First-principles data

SCAN run on Ru2PtNi [P3m1], (0001)-plane biaxial strain: -1.5% (remark: doubtful: the average over energy may be far from the value at the Fermi level itself, and can even change the other way) finished: density of states within about 0.2 eV of the Fermi level = 1.179 states/eV per atom
DFT (PBEsol) run on Fe2Pt3Ni3 [P4mm], (001)-plane biaxial strain: -2% finished: density of states within about 0.2 eV of the Fermi level = 0.898 states/eV per atom, spin polarisation near the Fermi level = -57.48 %, largest spin moment on one atom = 2.997 μB, energy relative to the unstrained cell = 10.35 meV/atom, mean in-plane stress, positive in tension = -6.807 GPa
DFT (r2SCAN) run on Sr2ZrRuO6 [I4/m], pressurized to 4.5 GPa finished: density of states within about 0.2 eV of the Fermi level = 0.258 states/eV per atom, spin polarisation near the Fermi level = -100 %, largest spin moment on one atom = 1.486 μB
DFT (PBEsol) run on ordered CdSe0.25Te0.75 [P4/mmm] finished: density of states within about 0.2 eV of the Fermi level = 0.373 states/eV per atom, shear modulus (Hill average) = 23.85 GPa, Young's modulus (Hill average) = 63.03 GPa, elastic constant C11 = 89.97 GPa, elastic constant C12 = 53.19 GPa, elastic constant C13 = 35.92 GPa
DFT (PBEsol) run on PtNiCuAl3 [P3m1] finished: density of states within about 0.2 eV of the Fermi level = 0.251 states/eV per atom, Drude plasma energy (mean over directions) = 5.979 eV, Drude plasma energy (in the basal plane) = 6.395 eV, Drude plasma energy (along c) = 5.044 eV, resistivity times mean free path, ρλ (mean over directions) = 12.19 10⁻¹⁶ Ω m², resistivity times mean free path, ρλ (in the basal plane) = 10.80 10⁻¹⁶ Ω m²
DFT (PBEsol) run on Heusler MgNi2In finished: density of states within about 0.2 eV of the Fermi level = 0.583 states/eV per atom, mean Fermi velocity = 5.874 10⁵ m/s, Drude plasma energy (mean over directions) = 6.638 eV, resistivity times mean free path, ρλ (mean over directions) = 7.495 10⁻¹⁶ Ω m²
LAK run on Pt4GeV [P-6m2], (0001)-plane biaxial strain: -2.4% (remark: doubtful: the average over energy may be far from the value at the Fermi level itself, and can even change the other way) finished: density of states within about 0.2 eV of the Fermi level = 0.762 states/eV per atom
WC run on Ru3Ir [Pmm2], (010)-plane biaxial strain: +0.75% finished: density of states within about 0.2 eV of the Fermi level = 0.826 states/eV per atom, mean Fermi velocity = 5.710 10⁵ m/s
DFT (PBEsol) run on CuZn [R-3m], (0001)-plane biaxial strain: +1.5% finished: density of states within about 0.2 eV of the Fermi level = 0.278 states/eV per atom, mean in-plane stress, positive in tension = 3.612 GPa
DFT-LDA run on TiCoNiSi6 [I4mm], uniaxially strained by +4.5% along [100] (remark: doubtful: the k-mesh, or the interpolation on it, may be too coarse) finished: density of states within about 0.2 eV of the Fermi level = 0.367 states/eV per atom
DFT-LDA run on ordered CdSe0.75S0.25 [Pm-3m] (remark: doubtful) finished: density of states within about 0.2 eV of the Fermi level = 0.197 states/eV per atom
DFT (PBEsol) run on tetragonal TaRu finished: density of states within about 0.2 eV of the Fermi level = 0.981 states/eV per atom, mean Fermi velocity = 4.993 10⁵ m/s
DFT (PBE) run on W2MoC2Si [Amm2], +2.25% shear strain between [001] and [010] finished: density of states within about 0.2 eV of the Fermi level = 0.429 states/eV per atom, energy relative to the unstrained cell = 1.023 meV/atom, shear stress = 1.258 GPa
PBE+D3(BJ) run on SbVSe4 [P-6m2], uniaxial [11-20] strain of +1%, laterally clamped finished: density of states within about 0.2 eV of the Fermi level = 0.432 states/eV per atom, spin polarisation near the Fermi level = -20.55 %, largest spin moment on one atom = 0.980 μB, energy relative to the unstrained cell = 0.764 meV/atom, uniaxial stress, positive in tension = 1.020 GPa
rSCAN run on L1₂-ordered AgPt3 finished: density of states within about 0.2 eV of the Fermi level = 0.885 states/eV per atom, mean Fermi velocity = 4.373 10⁵ m/s
DFT (PBE) run on MnCoFe3Ni3 [P-4m2] (remark: not the ground state) finished: density of states within about 0.2 eV of the Fermi level = 1.070 states/eV per atom, spin polarisation near the Fermi level = -36.97 %, largest spin moment on one atom = 2.834 μB
DFT (PBE) run on ZnB4Ge [Pmmm], on the lattice of ZnB4Pb finished: density of states within about 0.2 eV of the Fermi level = 0.277 states/eV per atom
optB88-vdW run on PbZnSe2 [R-3m], at 1 GPa finished: density of states within about 0.2 eV of the Fermi level = 0.024 states/eV per atom
DFT (r2SCAN) run on Ti2RhCu [P4/mmm] finished: density of states within about 0.2 eV of the Fermi level = 1.044 states/eV per atom, mean Fermi velocity = 2.206 10⁵ m/s
DFT (r2SCAN) run on Ta2W2TiC5 [I4/mmm] finished: density of states within about 0.2 eV of the Fermi level = 0.364 states/eV per atom
SCAN run on VMoGeSi3 [Amm2] finished: density of states within about 0.2 eV of the Fermi level = 0.340 states/eV per atom
DFT-LDA run on Ag2CuSn [Pmn21], pressurized to 15 GPa finished: density of states within about 0.2 eV of the Fermi level = 0.228 states/eV per atom
DFT (PBEsol) run on ordered Zr0.5Hf0.5N [P4/mmm] finished: density of states within about 0.2 eV of the Fermi level = 0.299 states/eV per atom, mean Fermi velocity = 10.45 10⁵ m/s, shear modulus (Hill average) = 167.3 GPa, Young's modulus (Hill average) = 418.5 GPa, elastic constant C11 = 495.8 GPa, elastic constant C12 = 236.7 GPa
optB86b-vdW run on Ga2AsBi [P-4m2], pressurized to 2 GPa finished: density of states within about 0.2 eV of the Fermi level = 0.413 states/eV per atom, mean Fermi velocity = 10.08 10⁵ m/s
DFT (r2SCAN) run on CoNiSi2 [Pmn21], -1% biaxial strain in the (001) plane finished: density of states within about 0.2 eV of the Fermi level = 0.318 states/eV per atom
revPBE run on Ge2SiC [Pmm2] finished: density of states within about 0.2 eV of the Fermi level = 0.227 states/eV per atom, mean Fermi velocity = 9.182 10⁵ m/s
PW91 run on L12 PtNi3, keeping the PtCu3 lattice finished: density of states within about 0.2 eV of the Fermi level = 1.684 states/eV per atom, mean Fermi velocity = 2.448 10⁵ m/s, spin polarisation near the Fermi level = -72.29 %, largest spin moment on one atom = 0.775 μB
revTPSS run on Pd3Fe [R-3m], keeping the Ni3Fe lattice finished: density of states within about 0.2 eV of the Fermi level = 0.878 states/eV per atom, mean Fermi velocity = 4.516 10⁵ m/s, spin polarisation near the Fermi level = 7.16 %, largest spin moment on one atom = 2.464 μB [experiment: unstrained Pd3Fe (ordered, Pm-3m): ordered moment 3.1 μB (for Fe)]
GFN1-xTB (tight binding) run on SnSi3CGe3 [Cm], (010)-plane biaxial strain: -1.5% finished: density of states within about 0.2 eV of the Fermi level = 0.118 states/eV per atom, energy relative to the unstrained cell = 4.385 meV/atom, mean in-plane stress, positive in tension = -2.335 GPa
rev-vdW-DF2 run on In [Im-3m] finished: density of states within about 0.2 eV of the Fermi level = 0.469 states/eV per atom, elastic constant C11 = 35.77 GPa, elastic constant C12 = 35.79 GPa, elastic constant C44 = 9.97 GPa
DFT (PBEsol) run on Pb2ZrNbO6 [P4/mmm] finished: density of states within about 0.2 eV of the Fermi level = 0.435 states/eV per atom
DFT (PBEsol) run on hexagonal MoP finished: density of states within about 0.2 eV of the Fermi level = 0.402 states/eV per atom, mean Fermi velocity = 6.070 10⁵ m/s